Simulation summary

Formula, Symmetry, Method, Hole effective mass (harmonic mean over directions) [m₀]
MgY2ZrN4, I-42m, r2SCAN+D3(BJ)-ATM, 1.433